## Zr3ZnP (Cmcm)
DFT-PBEsol results
enthalpy of formation: -0.7 eV per atom

## Cd5HgS5Te (P3m1)
MS0 results
average volume per atom: 27 Å³ per atom

## CaLuSi2 (Amm2)
HSEsol results
average volume per atom: 21 Å³ per atom

## Pd6PTe2 (I4mm)
DFT-PBEsol results
enthalpy of formation: -0.3 eV per atom

## CuCN2 (R-3m), uniaxially strained by -4.5% along [0001]
PBEsol+DMFT results
largest persistent d-electron local moment in the paramagnet: 0.038 μB
largest instantaneous d-shell moment m_inst: 0.529 μB
mass enhancement m*/m: 1.036

## NaAcFeH6 (P3m1)
PET-OMat-S (machine-learned potential) results
remark: without LO-TO splitting
highest Γ-point phonon frequency: 1661 cm^-1

## RbSmO2 (R-3m)
DFT-PBEsol results
calculated bandgap energy: 0.0 eV

## TaMnCoAl (F-43m)
DFT-r2SCAN results
electron effective mass m*: 1.09 m_e